Calculated properties

Q: What does B3LYP-D4/C-PCM give for the second intermediate in the aqueous cleavage of the Si-N bond of SiF3-N(SiH3)2 (a cluster model of silicon nitride) by HF2⁻ (1 further explicit water, etchant at 1 mol/L, associative path; at this point: adduct)?
A: The Si-N distance (bond to the leaving group) is 2.066 Å, the Si-O distance (new bond) is 1.759 Å and the angle between the new bond and the bond to the leaving group is 88 degrees.

Q: What does B3LYP-D4/C-PCM give for the fourth intermediate in the aqueous cleavage of the Si-N bond of Si(NH2)2(OH)-NHSiH3 (a cluster model of silicon nitride) by HF (6 further explicit waters, etchant at 1 mol/L, associative path; at this point: adduct)?
A: The Si-N distance (bond to the leaving group) is 1.807 Å, the Si-F distance (new bond) is 1.740 Å and the angle between the new bond and the bond to the leaving group is 179 degrees.

Q: What does B3LYP-D4/C-PCM give for the first TS of the aqueous Si(OH)3-N(CH3)SiH3 + H3PO4 reaction (Si-N bond breaking, cluster model of SiCN) (3 further explicit waters, etchant at 1 mol/L, associative path; at this point: Si-O forms)?
A: The Si-N distance (bond to the leaving group) is 1.874 Å, the magnitude of the imaginary frequency is 67 cm-1, the Si-O distance (forming bond) is 2.502 Å and the angle between the forming bond and the bond to the leaving group is 174 degrees.

Task: estimate the B3LYP-D4/C-PCM result for the first intermediate in the aqueous cleavage of the Si-N bond of Si(NHSiH3)(OH)2-NHSiH3 (a cluster model of silicon nitride) by HO2⁻ (keeping its O-O bond) (3 further explicit waters, etchant at 1 mol/L, associative path; at this point: adduct).
Answer: Si-N distance (bond to the leaving group) 1.758 Å

Task: estimate the B3LYP-D4/C-PCM result for the third transition state in the aqueous cleavage of the Si-N bond of SiF3-NHSi(CH3)3 (a cluster model of SiCN) by HF (3 further explicit waters, etchant at 1 mol/L, associative path; at this point: Si-O forms).
Answer: Si-N distance (bond to the leaving group) 1.846 Å, magnitude of the imaginary frequency 70 cm-1, Si-O distance (forming bond) 3.104 Å and angle between the forming bond and the bond to the leaving group 69 degrees

Q: What does B3LYP-D4/C-PCM give for the second transition state in the aqueous cleavage of the Si-N bond of Si(OSi(OH)3)(OH)2-NHSiH3 (a cluster model of nitride with silica on it) by F⁻ with NH4⁺ (3 further explicit waters, etchant at 1 mol/L, its parts already together, associative path; at this point: H transfer)?
A: The Si-N distance (bond to the leaving group) is 1.827 Å and the magnitude of the imaginary frequency is 659 cm-1.

Task: estimate the B3LYP-D4/C-PCM result for the second transition state of the Si-N bond-breaking wet-etch reaction of Si(NH2)3-NH2 (SiN_x cluster model) with aqueous HF2⁻ (4 further explicit waters, etchant at 1 mol/L, associative path; at this point: Si-N breaks).
Answer: Si-N distance (bond to the leaving group) 2.565 Å and magnitude of the imaginary frequency 98 cm-1

Q: What does B3LYP-D4/C-PCM give for the fourth transition state (TS4) of HF attack on the Si-N bond of the silicon nitride model cluster SiF3-NHSiF3 in water (3 further explicit waters, etchant at 1 mol/L, associative path; at this point: Si-N breaks and H transfer)?
A: The Si-N distance (bond to the leaving group) is 3.050 Å and the magnitude of the imaginary frequency is 55 cm-1.

Q: What does B3LYP-D4/C-PCM give for the first transition state in the aqueous cleavage of the Si-N bond of Si(SiH3)2(NH2)-NHSiH3 (a cluster model of silicon-rich nitride) by HF2⁻ (3 further explicit waters, etchant at 1 mol/L, associative path; at this point: Si-F forms)?
A: The Si-N distance (bond to the leaving group) is 1.718 Å, the magnitude of the imaginary frequency is 84 cm-1, the Si-F distance (forming bond) is 2.262 Å and the angle between the forming bond and the bond to the leaving group is 79 degrees.

Q: What does B3LYP-D4/C-PCM give for the second transition state (TS2) in the mechanism by which HF cleaves the Si–N bond of Si(OH)3-N(CH3)SiH3 (a cluster representing SiCN) in water (3 further explicit waters, etchant at 1 mol/L, associative path; at this point: Si-N breaks)?
A: The Si-N distance (bond to the leaving group) is 2.424 Å and the magnitude of the imaginary frequency is 128 cm-1.

Task: estimate the ωB97X-D3(BJ) result for the gas-phase ligand exchange SiH(N(CH3)2)3 + Zn(C2H5)2 → SiH(CH2CH3)(N(CH3)2)2 + Zn(N(CH3)2)(C2H5).
Answer: Si-N distance (reacting bond in the first reactant) 1.72 Å, Si-N Mayer bond order (reacting bond in the first reactant) 1.14, Hirshfeld charge on the Si in the first reactant 0.41 e, Zn-C distance (reacting bond in the second reactant) 1.96 Å, Zn-C Mayer bond order (reacting bond in the second reactant) 0.97 and Hirshfeld charge on the Zn in the second reactant 0.48 e

Task: estimate the B3LYP-D4/C-PCM result for the second intermediate in the aqueous cleavage of the Si-N bond of Si(NH2)2F-NHSiH3 (a cluster model of silicon nitride) by HF2⁻ with NH4⁺ (3 further explicit waters, etchant at 1 mol/L, its parts already together, associative path; at this point: adduct).
Answer: Si-N distance (bond to the leaving group) 1.703 Å

Task: estimate the ωB97X-D3(BJ) result for the transition state of the gas-phase protolysis SiH3N(CH3)2 + PH3 → PH2SiH3 + HN(CH3)2 (singlet path).
Answer: Si-N distance (breaking bond) 1.84 Å, Si-N Mayer bond order (breaking bond) 0.77, H-P distance (breaking bond) 2.04 Å, H-P Mayer bond order (breaking bond) 0.46, Si-P distance (forming bond) 3.03 Å and Si-P Mayer bond order (forming bond) 0.32

Q: What does B3LYP-D4/C-PCM give for the third transition state in the aqueous cleavage of the Si-N bond of Si(NH2)F2-NHSiH3 (a cluster model of silicon nitride) by H3PO4 with H3O⁺ (3 further explicit waters, etchant at 1 mol/L, its parts already together, associative path; at this point: Si-O forms)?
A: The Si-N distance (bond to the leaving group) is 1.905 Å, the magnitude of the imaginary frequency is 80 cm-1, the Si-O distance (forming bond) is 3.085 Å and the angle between the forming bond and the bond to the leaving group is 93 degrees.

Q: What does B3LYP-D4/C-PCM give for the first intermediate in the aqueous cleavage of the Si-N bond of Si(OSi(OH)3)(OH)2-NHSiH3 (a cluster model of nitride with silica on it) by OH⁻ with N(CH3)4⁺ (3 further explicit waters, etchant at 1 mol/L, its parts already together, associative path; at this point: adduct)?
A: The Si-N distance (bond to the leaving group) is 1.765 Å.

Task: estimate the B3LYP-D4/C-PCM result for the third transition state in the aqueous cleavage of the Si-N bond of Si(NHSiH3)F2-NHSiH3 (a cluster model of silicon nitride) by HF2⁻ with NH4⁺ (3 further explicit waters, etchant at 1 mol/L, its parts already together, associative path; at this point: Si-F forms).
Answer: Si-N distance (bond to the leaving group) 1.727 Å, magnitude of the imaginary frequency 102 cm-1, Si-F distance (forming bond) 2.620 Å and angle between the forming bond and the bond to the leaving group 86 degrees

Q: What does B3LYP-D4/C-PCM give for the SiF3-N(CH3)SiH3 cluster model of SiCN at the fourth transition state of its aqueous Si-N bond cleavage by HF2⁻ (3 further explicit waters, etchant at 1 mol/L, associative path; at this point: Si-N breaks and H transfer)?
A: The Si-N distance (bond to the leaving group) is 3.134 Å and the magnitude of the imaginary frequency is 66 cm-1.

Task: estimate the B3LYP-D4/C-PCM result for the second transition state of the Si-N bond-breaking wet-etch reaction of Si(OH)3-NHSi(NH2)3 (SiN_x cluster model) with aqueous HF2⁻ (3 further explicit waters, etchant at 1 mol/L, associative path; at this point: Si-N breaks) (remark: the vibrations don't confirm a saddle).
Answer: Si-N distance (bond to the leaving group) 2.554 Å and magnitude of the imaginary frequency 6 cm-1

Task: estimate the B3LYP-D4/C-PCM result for the third intermediate in the aqueous cleavage of the Si-N bond of SiF2-NH in the ring SiF2NH(SiH2NH) (a cluster model of silicon nitride) by water (helped by H3PO4) (3 further explicit waters, etchant at 1 mol/L, associative path; at this point: adduct).
Answer: Si-N distance (bond to the leaving group) 1.786 Å

Q: What does B3LYP-D4/C-PCM give for the first transition state in the aqueous cleavage of the Si-N bond of Si(NH2)(OH)2-NHSiH3 (a cluster model of silicon nitride) by HF with HCl (3 further explicit waters, etchant at 1 mol/L, its parts already together, associative path; at this point: Si-F forms and H transfer)?
A: The Si-N distance (bond to the leaving group) is 1.700 Å, the magnitude of the imaginary frequency is 181 cm-1, the Si-F distance (forming bond) is 2.368 Å and the angle between the forming bond and the bond to the leaving group is 80 degrees.

Q: What does B3LYP-D4/C-PCM give for TS3 (aq.) of Si-N hydrolysis in cluster SiF3-NHSiH3 modelling Si3N4 under acid, H3O⁺ (1 further explicit water, etchant at 1 mol/L, associative path; at this point: Si-N breaks and 2 H transfers)?
A: The Si-N distance (bond to the leaving group) is 2.960 Å and the magnitude of the imaginary frequency is 97 cm-1.